Calculated properties

[r2SCAN meta-GGA] Ta3Sn (space group Pm-3n), -2% equibiaxial strain in (110): near-Fermi-level density of states (DOS, window half-width ≈ 0.2 eV) = 0.951 states/eV per atom, E_strain = 9.947 meV atom⁻¹, mean in-plane stress σ∥ (positive = tensile) = -4.770 GPa
[HSE06 hybrid DFT] Ti4VIn3 (space group I4/mmm), +3% strain along the [100] axis, no transverse cell relaxation: near-Fermi-level density of states (DOS, window half-width ≈ 0.2 eV) = 0.361 states/eV per atom, E_strain = 10.13 meV atom⁻¹, uniaxial tensile stress (negative in compression) = 5.887 GPa